SiH3N(CH3)2 adsorbed on Si-terminated tetragonal MoSi2(112) precovered with 5.6 I per nm², 1.24 nm² cell | rev-vdW-DF2 (remark: the surface itself rearranges; the layer rearranges into a higher form than its reference, and a lower one may exist; the search may have missed a lower arrangement of the layer) | shortest N–Si bond length between adsorbate and surface: 1.99 angstrom | C–N bond distance in the adsorbate: 1.50 angstrom | N–Si bond distance in the adsorbate: 1.85 angstrom | longest silicon-hydrogen bond length in the adsorbate: 1.49 angstrom
NF3 adsorbed on bare β-Si3N4(0001), coverage 0.67 per nm², intact | r2SCAN+rVV10 (remark: the surface is metastable, as it has a lower form; at best metastable, as a reacted form is lower in r2SCAN+rVV10) | shortest bond from adsorbate N to surface Si: 2.16 angstrom | largest Δd(F-N) on adsorption: -0.038 angstrom